DFT results

We ran DFT-r2SCAN on an O atom (bonded to 2 In and 2 Ga; 3.48 Å from the defect) at an O vacancy holding one H (charge -1; as H on metal; the missing O was bonded to 2 In and 2 Ga; nearest metals In at 1.6 Å, In at 2.0 Å, Ga at 2.2 Å, Ga at 3.0 Å and Ga at 3.3 Å) in amorphous In-Ga oxide (In:Ga = 2:1) (remark: not checked against measurements; a learned potential made the glass; it may ionize in a larger cell; metals trap two of the electrons, and in HSE06 such forms are almost never as stable as charge +1; includes a lasting rearrangement of the glass; without the cell's charged background, about 0.2 eV higher per unit of positive charge; with the core hole its sign may differ) and found that its initial-state O 1s core-level binding energy shift relative to the O average in the defect-free film is 0.26 eV and its initial-state contribution to the O 1s binding energy shift, referenced to the same atom with no defect present is 0.05 eV.
When an O atom (bonded to 1 In and 2 Ga; 2.73 Å from the defect) at an O vacancy (charge 0; the missing O was bonded to 3 In and 1 Ga; nearest metals In at 1.7 Å, Ga at 1.8 Å, In at 2.2 Å, In at 2.6 Å and Ga at 3.0 Å) in amorphous In-Ga mixed oxide with a molar In-to-Ga ratio of 1:1 is calculated with DFT-r2SCAN (remark: not checked against measurements; a learned potential made the glass; with the core hole its sign may differ), the initial-state O 1s core-level binding energy shift relative to the O average in the defect-free film is 0.14 eV and the initial-state contribution to the O 1s binding energy shift, referenced to the same atom with no defect present is -0.01 eV.
When an O atom (bonded to 1 In and 4 Zn; to 4 Zn without the defect; 3.46 Å from the defect) at interstitial H (charge +1; as a hydroxyl; nearest metals Zn at 2.3 Å, Zn at 2.3 Å, Zn at 2.6 Å, Zn at 2.6 Å and Zn at 2.7 Å) in amorphous In-Zn mixed oxide with a molar In-to-Zn ratio of 1:5 is calculated with DFT-r2SCAN (remark: not checked against measurements; a learned potential made the glass; without the cell's charged background, about 0.2 eV higher per unit of positive charge; with the core hole its sign may differ), the initial-state O 1s core-level binding energy shift relative to the O average in the defect-free film is 0.32 eV and the initial-state contribution to the O 1s binding energy shift, referenced to the same atom with no defect present is -0.02 eV.
We ran DFT-r2SCAN on an O atom (bonded to 2 Ga and 1 Zn; 3.26 Å from the defect) at interstitial H (charge -1; as H on metal; nearest metals Zn at 1.6 Å, Zn at 1.7 Å, Zn at 2.8 Å, Zn at 3.1 Å and Zn at 3.2 Å) in amorphous Ga-Zn mixed oxide with a molar Ga-to-Zn ratio of 1:5 (remark: not checked against measurements; a learned potential made the glass; usually not the lowest form at this charge; includes a lasting rearrangement of the glass; without the cell's charged background, about 0.2 eV higher per unit of positive charge; with the core hole its sign may differ) and found that its initial-state O 1s core-level binding energy shift relative to the O average in the defect-free film is 0.50 eV and its initial-state contribution to the O 1s binding energy shift, referenced to the same atom with no defect present is 0.37 eV.
When an O atom (bonded to 2 In and 1 Zn; 2.77 Å from the defect) at interstitial H (charge -1; as H on metal; nearest metals Zn at 1.6 Å, In at 2.0 Å, In at 3.3 Å, In at 3.3 Å and Zn at 3.4 Å) in amorphous In-Ga-Zn-O (In:Ga:Zn = 5:1:6) is calculated with DFT-r2SCAN (remark: not checked against measurements; a learned potential made the glass; usually not the lowest form at this charge; without the cell's charged background, about 0.2 eV higher per unit of positive charge; with the core hole its sign may differ), the initial-state O 1s core-level binding energy shift relative to the O average in the defect-free film is -0.45 eV and the initial-state contribution to the O 1s binding energy shift, referenced to the same atom with no defect present is -0.04 eV.
When an O atom (bonded to 3 Ga; 3.07 Å from the defect) at an O vacancy with two H 4.0 and 5.8 Å away (charge +2; as one H on metal and a hydroxyl; the missing O was bonded to 3 Ga; the metals nearest to the vacant site are Ga at 2.1 Å, Ga at 2.2 Å, Ga at 2.6 Å, Ga at 2.8 Å and Ga at 3.0 Å) in amorphous In-Ga oxide (In:Ga = 1:5) is calculated with DFT-r2SCAN (remark: not checked against measurements; a learned potential made the glass; includes a lasting rearrangement of the glass; without the cell's charged background, about 0.2 eV higher per unit of positive charge; with the core hole its sign may differ), the initial-state O 1s core-level binding energy shift relative to the O average in the defect-free film is 0.31 eV and the initial-state contribution to the O 1s binding energy shift, referenced to the same atom with no defect present is -0.21 eV.
When an O atom (bonded to 3 In; 3.53 Å from the defect) at an O vacancy holding one H (charge -1; as H on metal; the missing O was bonded to 3 Ga; nearest metals Ga at 1.6 Å, In at 2.2 Å, Ga at 2.3 Å, Ga at 2.9 Å and Ga at 3.4 Å) in amorphous In-Ga mixed oxide with a molar In-to-Ga ratio of 1:2 is calculated with DFT-r2SCAN (remark: not checked against measurements; a learned potential made the glass; metals trap two of the electrons, and in HSE06 such forms are almost never as stable as charge +1; without the cell's charged background, about 0.2 eV higher per unit of positive charge; with the core hole its sign may differ), the initial-state O 1s core-level binding energy shift relative to the O average in the defect-free film is -0.67 eV and the initial-state contribution to the O 1s binding energy shift, referenced to the same atom with no defect present is -0.57 eV.
We ran DFT-r2SCAN on an O atom (bonded to 2 Ga and 1 Zn; 3.56 Å from the defect) at interstitial H (charge +1; as a hydroxyl; nearest metals Ga at 2.3 Å, Ga at 2.4 Å, Ga at 2.6 Å, Ga at 3.3 Å and Ga at 3.3 Å) in amorphous Ga-Zn mixed oxide with a molar Ga-to-Zn ratio of 2:1 (remark: not checked against measurements; a learned potential made the glass; without the cell's charged background, about 0.2 eV higher per unit of positive charge; with the core hole its sign may differ) and found that its initial-state O 1s core-level binding energy shift relative to the O average in the defect-free film is 0.45 eV and its initial-state contribution to the O 1s binding energy shift, referenced to the same atom with no defect present is 0.03 eV.
When an O atom (bonded to 3 Ga; 3.26 Å from the defect) at interstitial H (charge -1; as a hydroxyl; nearest metals Ga at 2.4 Å, Ga at 2.5 Å, Ga at 2.7 Å, Ga at 3.3 Å and Ga at 3.3 Å) in amorphous-phase Ga2O3 is calculated with DFT-r2SCAN (remark: not checked against measurements; a learned potential made the glass; metals trap two of the electrons; includes a lasting rearrangement of the glass; without the cell's charged background, about 0.2 eV higher per unit of positive charge; with the core hole its sign may differ), the initial-state O 1s core-level binding energy shift relative to the O average in the defect-free film is -0.03 eV and the initial-state contribution to the O 1s binding energy shift, referenced to the same atom with no defect present is 0.10 eV.
We ran DFT-r2SCAN on an O atom (bonded to 1 Ga and 3 Zn; 2.99 Å from the defect) at an O vacancy (charge 0; the missing O was bonded to 4 Zn; nearest metals Zn at 1.6 Å, Zn at 1.8 Å, Zn at 1.9 Å, Zn at 2.6 Å and Ga at 3.5 Å) in amorphous In-Ga-Zn-O (In:Ga:Zn = 1:3:6) (remark: not checked against measurements; a learned potential made the glass; with the core hole its sign may differ) and found that its initial-state O 1s core-level binding energy shift relative to the O average in the defect-free film is -0.42 eV and its initial-state contribution to the O 1s binding energy shift, referenced to the same atom with no defect present is 0.01 eV.
When an O atom (bonded to 3 Ga; 2.99 Å from the defect) at an O vacancy holding two H (charge +2; as one H on metal and a hydroxyl; the missing O was bonded to 3 Ga; nearest metals Ga at 1.8 Å, Ga at 1.8 Å, Ga at 2.5 Å, Ga at 3.3 Å and Ga at 3.4 Å) in amorphous Ga-Zn mixed oxide with a molar Ga-to-Zn ratio of 5:1 is calculated with DFT-r2SCAN (remark: not checked against measurements; a learned potential made the glass; without the cell's charged background, about 0.2 eV higher per unit of positive charge; with the core hole its sign may differ), the initial-state O 1s core-level binding energy shift relative to the O average in the defect-free film is 0.49 eV and the initial-state contribution to the O 1s binding energy shift, referenced to the same atom with no defect present is 0.29 eV.
When an O atom (bonded to 3 In and 1 Zn; 3.83 Å from the defect) at an O vacancy with one H 2.8 Å away (charge -1; as H on metal; the missing O was bonded to 1 In, 1 Ga and 2 Zn; the metals nearest to the vacant site are Ga at 1.5 Å, In at 1.8 Å, Zn at 2.7 Å, Zn at 2.9 Å and Zn at 3.0 Å) in amorphous In-Ga-Zn oxide (In:Ga:Zn = 3:1:2) is calculated with DFT-r2SCAN (remark: not checked against measurements; a learned potential made the glass; it may ionize in a larger cell; metals trap two of the electrons, and in HSE06 such forms are almost never as stable as charge +1; without the cell's charged background, about 0.2 eV higher per unit of positive charge; with the core hole its sign may differ), the initial-state O 1s core-level binding energy shift relative to the O average in the defect-free film is 0.03 eV and the initial-state contribution to the O 1s binding energy shift, referenced to the same atom with no defect present is -0.09 eV.